Calculations on an iron atom occupying a niobium lattice site in ferroelectric LiNbO3 (R3c) with r2SCAN (remark: this charge state isn't settled) yield a QTAIM charge of the Fe atom with the defect in the +6 charge state of 1.92 e, a QTAIM charge of the Fe atom with the defect in the -4 charge state of 1.60 e and a QTAIM charge of the Fe atom with the defect in the -5 charge state of 1.59 e.
With r2SCAN+rVV10, we obtain for a top Fe atom (originally bonded to 5 Cl) carrying 2 CO on FeCl2 (10-14) surface (A = 1.50 nm² per surface cell) a Bader charge on Fe of 1.11 e, a total Bader charge on the ligands of -0.12 e, an outward movement of the Fe atom of 0.78 angstrom, a shortest iron–surface bond length of 2.30 angstrom and a number of unbroken bonds between the Fe atom and the surface of 4.